Computed values

| Crystal | Symmetry | Method | Result |
|---|---|---|---|
| AuPdNi | P4/nmm, No. 129 | r²SCAN | average net Bader charge per Ni atom 0.17 e; average net Bader charge per Pd atom -0.12 e; average net Bader charge per Au atom -0.05 e |
| PaY<sub>2</sub>Cs<sub>2</sub>Se<sub>6</sub> | C2/m, No. 12 | r2SCAN+rVV10 shifted to the HSE06 gap | calculated absorption threshold measured from the band-gap energy 0.04 eV; optical absorption edge at 10 μm⁻¹ (direct transitions only) 4.36 eV; direct contribution to the absorption coefficient at 589 nm 0.00 per μm; maximum theoretical PV efficiency for a 0.5-micrometer-thick absorber (direct absorption only) 13.8 % |
| Rb3YAc2O6 | C2/m | HSE | calculated minimum direct band gap 4.49 eV; calculated E<sub>g</sub> (with SOC) 4.26 eV; calculated smallest direct gap including spin–orbit coupling (SOC) 4.36 eV |
| ZnRh<sub>2</sub>Ti | Fm-3m, No. 225 | r²SCAN | NN Rh–Zn separation 2.62 Å; NN Ti–Rh separation 2.62 Å |